Within r²SCAN+U, BaCo4GeO7 (space group F-43m) is found to have a maximum local moment m_max of 2.35 μ_B, a μ0M of 0.00 T and an energy change from FM to the most stable non-FM ordering of -113 meV per magnetic atom.
Within r²SCAN+U, BaLu₂NiO₅ (barium lutetium nickel oxide) (space group Pnma, no. 62) is found to have a maximum local moment m_max of 1.61 μ_B, a μ0M of 0.00 T and an energy change from FM to the most stable non-FM ordering of -2 meV per magnetic atom.
CoCN₂ (space group P6₃/mmc, no. 194) was studied in r²SCAN+rVV10, where its maximum local moment m_max equals 2.46 μ_B, its μ0M equals 0.00 T and its energy change from FM to the most stable non-FM ordering equals -102 meV per magnetic atom.
Within r²SCAN+rVV10, CoZrSe2I2 (space group P-3m1) is found to have a maximum local moment m_max of 2.47 μ_B, a μ0M of 0.00 T and an energy change from FM to the most stable non-FM ordering of -16.9 meV per magnetic atom.
CaCrF4 (space group P4/mcc) was studied in r²SCAN+U, where its maximum local moment m_max equals 2.88 μ_B, its μ0M equals 0.00 T and its energy change from FM to the most stable non-FM ordering equals -181 meV per magnetic atom.
GdUO₄ (gadolinium uranium oxide) (space group I4₁/amd, no. 141) was studied in DFT (PBE), where its maximum local moment m_max equals 6.81 μ_B, its μ0M equals 0.89 T, its absolute spin polarisation at the Fermi level equals 100 % and its energy change from FM to the most stable non-FM ordering equals -4 meV per magnetic atom.
BaMnCr2O8 (space group C2/m) was studied in r2SCAN meta-GGA, where its maximum local moment m_max equals 3.76 μ_B, its μ0M equals 0.00 T and its energy change from FM to the most stable non-FM ordering equals -15.9 meV per magnetic atom.
Within r2SCAN meta-GGA, NiBe2 (space group I4/mmm) is found to have a maximum local moment m_max of 0.36 μ_B, a μ0M of 0.16 T, an absolute spin polarisation at the Fermi level of 14 % and an energy change from FM to the most stable non-FM ordering of 5 meV per magnetic atom.
Within r²SCAN+rVV10, Cs₂NiI₄ (cesium nickel iodide) (space group P2₁/m, no. 11) is found to have a maximum local moment m_max of 1.45 μ_B, a μ0M of 0.00 T and an energy change from FM to the most stable non-FM ordering of -12 meV per magnetic atom.
intermetallic Ti₅MnFe₄Pt₂ (space group P4/mmm, no. 123) was studied in DFT (PBE), where its maximum local moment m_max equals 3.88 μ_B, its μ0M equals 0.00 T, its absolute spin polarisation at the Fermi level equals 0.0 % and its energy change from FM to the most stable non-FM ordering equals -134 meV per magnetic atom.
Within DFT (PBE), TiCo₃B₂ (titanium cobalt boride) (space group P6/mmm, no. 191) is found to have a maximum local moment m_max of 0.24 μ_B, a μ0M of 0.00 T, an absolute spin polarisation at the Fermi level of 0.0 % and an energy change from FM to the most stable non-FM ordering of -1 meV per magnetic atom.
Within r²SCAN+U, KMnF5 (space group P4/m) is found to have a maximum local moment m_max of 2.44 μ_B, a μ0M of 0.00 T and an energy change from FM to the most stable non-FM ordering of -9 meV per magnetic atom.
Within r²SCAN+U+rVV10, ZnFeOCl3 (space group P-4m2) is found to have a maximum local moment m_max of 3.85 μ_B, a μ0M of 0.00 T and an energy change from FM to the most stable non-FM ordering of -152 meV per magnetic atom.
intermetallic CePd₄Al₄ (space group P4/nmm, no. 129) was studied in r2SCAN meta-GGA, where its maximum local moment m_max equals 0.98 μ_B, its μ0M equals 0.00 T, its absolute spin polarisation at the Fermi level equals 0.0 % and its energy change from FM to the most stable non-FM ordering equals -8 meV per magnetic atom.
Within r2SCAN meta-GGA, CsRu2O5(OH) (space group Cc) is found to have a maximum local moment m_max of 1.21 μ_B and a μ0M of 0.00 T.
FeAsSe (space group P2₁3, no. 198) was studied in r2SCAN meta-GGA, where its maximum local moment m_max equals 1.52 μ_B, its μ0M equals 0.00 T and its energy change from FM to the most stable non-FM ordering equals -28.2 meV per magnetic atom.
Within r2SCAN meta-GGA, KMn₄AsS₃ (space group I4mm, no. 107) is found to have a maximum local moment m_max of 3.95 μ_B, a μ0M of 0.00 T and an energy change from FM to the most stable non-FM ordering of -384 meV per magnetic atom.
Sr₂HoOsO₆ (strontium holmium osmium oxide) (space group I4/m, no. 87) was studied in r2SCAN meta-GGA (remark: 4f moments left out), where its maximum local moment m_max equals 1.36 μ_B, its μ0M equals 0.00 T and its energy change from FM to the most stable non-FM ordering equals -61 meV per magnetic atom.
BeAl₂VO₆ (beryllium aluminum vanadium oxide) (space group P1̄, no. 2) was studied in r²SCAN+U, where its maximum local moment m_max equals 0.80 μ_B, its μ0M equals 0.00 T and its energy change from FM to the most stable non-FM ordering equals -1 meV per magnetic atom.
Within r²SCAN+D4, Li₆Mo₂I₉Br₃ (space group P6̄2m, no. 189) is found to have a maximum local moment m_max of 1.89 μ_B, a μ0M of 0.00 T and an energy change from FM to the most stable non-FM ordering of -480.7 meV per magnetic atom.
ZnMnS₂ (zinc manganese sulfide) (space group I4̄2d, no. 122) was studied in DFT (PBE), where its maximum local moment m_max equals 3.90 μ_B, its μ0M equals 0.00 T and its energy change from FM to the most stable non-FM ordering equals -190 meV per magnetic atom.
Within r2SCAN meta-GGA, intermetallic MnFeNi₂ (space group P4/mmm, no. 123) is found to have a maximum local moment m_max of 3.61 μ_B, a μ0M of 2.04 T, an absolute spin polarisation at the Fermi level of 51 % and an energy change from FM to the most stable non-FM ordering of 71 meV per magnetic atom.
Ba₂NiTaO₆ (barium nickel tantalum oxide) (space group R3̄m, no. 166) was studied in r2SCAN meta-GGA (remark: the magnetic order is undecided), where its maximum local moment m_max equals 1.69 μ_B, its μ0M equals 0.00 T and its energy change from FM to the most stable non-FM ordering equals 0.0 meV per magnetic atom.
RbCoFeF₇ (rubidium cobalt iron fluoride) (space group P4mm, no. 99) was studied in r2SCAN meta-GGA, where its maximum local moment m_max equals 3.92 μ_B, its μ0M equals 0.00 T and its energy change from FM to the most stable non-FM ordering equals -203.3 meV per magnetic atom.
Cu₃FePdO₈ (copper iron palladium oxide) (space group R3m, no. 160) was studied in r2SCAN meta-GGA, where its maximum local moment m_max equals 3.56 μ_B, its μ0M equals 0.08 T and its energy change from FM to the most stable non-FM ordering equals -120 meV per magnetic atom.
Li₇Co₃O₁₀ (lithium cobalt oxide) (space group P1̄, no. 2) was studied in r²SCAN+U, where its maximum local moment m_max equals 1.50 μ_B, its μ0M equals 0.00 T and its energy change from FM to the most stable non-FM ordering equals -2 meV per magnetic atom.
EuCO₃ (space group Pmmn, no. 59) was studied in r²SCAN+rVV10, where its maximum local moment m_max equals 6.79 μ_B, its μ0M equals 1.45 T and its energy change from FM to the most stable non-FM ordering equals 2 meV per magnetic atom.
ZnNi(CN)2 (space group P-4m2) was studied in r2SCAN meta-GGA (remark: the magnetic order is undecided), where its maximum local moment m_max equals 0.24 μ_B, its μ0M equals 0.00 T, its absolute spin polarisation at the Fermi level equals 0.0 % and its energy change from FM to the most stable non-FM ordering equals -3 meV per magnetic atom.
KNaFe4O7 (space group P63mc) was studied in r2SCAN meta-GGA, where its maximum local moment m_max equals 3.50 μ_B, its μ0M equals 0.00 T and its energy change from FM to the most stable non-FM ordering equals -392 meV per magnetic atom.
Within r2SCAN meta-GGA, Sr₃Co₂N₃ (strontium cobalt nitride) (space group I4/mmm, no. 139) is found to have a maximum local moment m_max of 1.70 μ_B, a μ0M of 0.00 T, an absolute spin polarisation at the Fermi level of 0.0 % and an energy change from FM to the most stable non-FM ordering of -201 meV per magnetic atom.
KScV₃O₅ (potassium scandium vanadium oxide) (space group Pm, no. 6) was studied in r²SCAN+U, where its maximum local moment m_max equals 2.19 μ_B, its μ0M equals 0.00 T and its energy change from FM to the most stable non-FM ordering equals -228.5 meV per magnetic atom.
Within r²SCAN+U, RbCoF₃ (rubidium cobalt fluoride) (space group Pm3̄m, no. 221) is found to have a maximum local moment m_max of 2.64 μ_B, a μ0M of 0.00 T and an energy change from FM to the most stable non-FM ordering of -44 meV per magnetic atom. Experimentally, RbCoF3 (phase not stated) has an ordered moment of 3 μB (for Co, 4.2 K).